DFT results

Formula  Space group  Case  Functional  Remark  E_form [eV atom⁻¹]
RbKBrI  P4/mmm  -  GGA-PBEsol  -  -1.73
Ga3MgSr2  Cm, monoclinic  -  r²SCAN  -  -0.44
NaCdBr3  R-3  -  GGA-PBEsol  -  -1.25
C2H6S6  P2_1/c, monoclinic  -  r2SCAN+D3(BJ)  -  -0.01
lutetium arsenate  I4_1/amd, tetragonal  -  GGA-PBEsol  -  -2.42
CuRh8  I4/mmm, tetragonal  -  r²SCAN  -  0.06
Sn2Fe5Si  Cmmm, orthorhombic  -  HSE  not the ground state; doubtful: it includes the strain energy of another functional's geometry  0.47
InSnAu2Co  P3m1, trigonal  spins ferromagnetic  GGA-PBEsol  -  -0.03
BiSn3Pt4Ba2  P-4m2, tetragonal  -  HSE  -  -0.85
Bi4Zn2CaBa  Imma, orthorhombic  -  GGA-PBEsol  -  -0.44
LiCd2InSe4  I-42m  -  MS0  -  -0.79
Sr2SiS4  P2_1/m, monoclinic  -  PET-OMat-S (machine-learned potential)  -  -1.58
Ti4Sr3BaO12  Amm2, orthorhombic  -  r²SCAN  -  -3.48
Sn2Ge2SSe3  Cmmm, orthorhombic  -  vdW-DF-cx  doubtful: it includes the strain energy of another functional's geometry  -0.41
WTiN  P4/nmm, tetragonal  -  r²SCAN  -  -1.12
Mo2La2C3  C2/m, monoclinic  -  SCAN  doubtful: it includes the strain energy of another functional's geometry  -0.28
PdMoNb6  Cmmm, orthorhombic  -  r²SCAN  -  -0.13
FeSc3Se6  R-3, rhombohedral  -  GGA-PBEsol  -  -1.21
GaMn4Si3  R3, rhombohedral  -  GGA-PBEsol  -  -0.41
AgZn2GaSe4  Pm  -  vdW-DF-C09  -  -0.43
Cd3AuCa  I4mm, tetragonal  -  HSE  -  -0.34
Ag7Ni  I4/mmm, tetragonal  -  HSE  -  0.11
Pb3Si4C2Ge5  R3m  -  GGA-PBEsol  -  0.57
Mg3AuCa  I4mm, tetragonal  -  LAK  doubtful: it includes the strain energy of another functional's geometry  -0.31